Calculated properties

Crystal	System	Theory	Remark	Result
thermal ALD of Ni on Ni(111) from Ni(tmeda)Cl2, then B2H6	doses: 10 Pa for 2 s then 100 Pa for 10 s, with 5 s purges, tmeda: tetramethylethylenediamine	a mean-field microkinetic model on rev-vdW-DF2 (worse than guessing on published processes)	this model missed its lab check; the model has no sink for the precursor's carbon, so any that stays limits growth; saturation is unsure, as dense layers rebuild the surface; self-limited growth, with solid B13C2 favoured	net GPC (Ni, 300 °C) 3.9 atoms/nm²
thermal ALD of Ni2Si on Ni-terminated δ-Ni2Si(100) (axes b < a < c) from NiCp(NO), then Si2H6	doses: 10 Pa for 2 s then 100 Pa for 10 s, with 5 s purges	a mean-field microkinetic model on optB88-vdW//rev-vdW-DF2 (worse than guessing on published processes)	this model missed its lab check; the precursor already loosens a ligand as it lands; the model has no sink for the precursor's carbon, so any that stays limits growth; saturation is unsure, as dense layers rebuild the surface; no growth of Ni2Si; that may be false, as this functional puts deposition too far uphill	net GPC (Ni, 200 °C) 0.00 atoms/nm²; net GPC (Si, 200 °C) 0.00 atoms/nm²
thermal ALD of NiSi on Ni/Si-terminated NiSi(111) from Ni(dmap)2, then SiHCl3, then H2	doses: 10 Pa for 2 s then 100 Pa for 10 s then 100 Pa for 10 s, with 5 s purges, dmap: 1-dimethylamino-2-propoxide	a mean-field microkinetic model on rev-vdW-DF2 (worse than guessing on published processes)	this model missed its lab check; the precursor already loosens a ligand as it lands; the model has no sink for the precursor's carbon, so any that stays limits growth; saturation is unsure, as dense layers rebuild the surface; no growth of NiSi, with solid C favoured; that may be false, as this functional puts deposition too far uphill	net GPC (Ni, 200 °C) 0.015 atoms/nm²